- FeMoF6 (R-3): r2SCAN+U spin-spiral stabilization energy relative to the most stable collinear configuration 0.0 meV per magnetic atom, fraction of the spin-twist energy cost canceled by competing exchange interactions 15 %, angular deviation δθ from collinearity for the nearest twisted spin pair in the magnetic spiral 0.00 °, twist rate of the spin spiral 0 ° per nm
- AgMnSbO4F2 (P21/c): r2SCAN+U+rVV10 formation energy per atom -1.69 eV/atom
- C1 O5 Sb1 Ti1 (C2/m, #12): r2SCAN+U+rVV10 magnetic moment per atom 0.00 Bohr magnetons per atom
- Ca1 Fe1 Mg1 Te3 (P2_1/m, #11): r²SCAN largest atom-resolved magnetic moment 3.26 μ_B, μ_0M_s 0.00 T, energy gain of the FM state over the most stable alternative spin configuration -203 meV per magnetic atom